First-principles data

Sc2InAl2N5 (R3m) / r2SCAN meta-GGA / frequency of the lowest Γ-point optical mode (negative values denote imaginary frequencies): 107.7 cm⁻¹ / direction-averaged optical dielectric constant: 7.337 / long-wavelength refractive index n∞ averaged over polarisation directions: 2.709
In2Si2O7 (Fd-3m) / HSE06 hybrid DFT / frequency of the lowest Γ-point optical mode (negative values denote imaginary frequencies): 41.15 cm⁻¹
ordered Sn0.7Si0.3 (R3m, No. 160) / GGA-PBEsol / frequency of the lowest Γ-point optical mode (negative values denote imaginary frequencies): 28.19 cm⁻¹
ordered CdS0.25Se0.5Te0.25 (P4/mmm, No. 123) / SevenNet-l3i5 (machine-learned potential) / frequency of the lowest Γ-point optical mode (negative values denote imaginary frequencies): -60.28 cm⁻¹
In2Al2PBi3 (P3m1, No. 156) / r2SCAN meta-GGA / frequency of the lowest Γ-point optical mode (negative values denote imaginary frequencies): 22.75 cm⁻¹
ordered Ga0.2Al0.8N (I-4, No. 82) / GGA-PBEsol / frequency of the lowest Γ-point optical mode (negative values denote imaginary frequencies): 246.1 cm⁻¹ / direction-averaged optical dielectric constant: 4.840 / Tr(κL)/3 at 300 K: 94.56 W/(m·K) / in-plane (⊥ c) lattice thermal conductivity at 300 K: 97.29 W/(m·K) / phonon thermal conductivity along the c-axis at 300 K: 89.09 W/(m·K) / isotropic average of the lattice thermal conductivity tensor at 300 K in the absence of isotopic disorder: 97.62 W/(m·K)
TaWSe3Te (P3m1, No. 156), +3% biaxial strain in the (0001) plane / r2SCAN+rVV10 / frequency of the lowest Γ-point optical mode (negative values denote imaginary frequencies): 18.53 cm⁻¹
FrAlTe2 (P63/mmc, No. 194) / r2SCAN meta-GGA / frequency of the lowest Γ-point optical mode (negative values denote imaginary frequencies): 28.16 cm⁻¹ / direction-averaged optical dielectric constant: 7.342 / long-wavelength refractive index n∞ averaged over polarisation directions: 2.710